Computed values

Crystal, System, Theory, Remark, Work function Φ of the uncoated substrate [eV]
"bare CoSi2(111), ending in a Si-Co-Si trilayer", "ordered monolayer of the amine C18H39N (R-NH2 → RNH2*, R = octadecyl), molecules packed at 4.1 per nm², 2 to a cell", r2SCAN+rVV10 on rev-vdW-DF2 geometries, not checked against measurements, 5.34